Q: What does r2SCAN give for a-ZrO₂/a-Al₂O₃ interface with a nearby oxygen vacancy (a-ZrO₂ side, 1.8 Å from interface 1, site with 4 Zr nearest neighbors) (remark: one site in one model; the glass itself may hold the carrier; a lower structure may be missing; the same calculation in HSE06 missed its lab check)?
A: The +2/+1 CTL referenced to the VBM of amorphous ZrO₂ is 3.66 eV.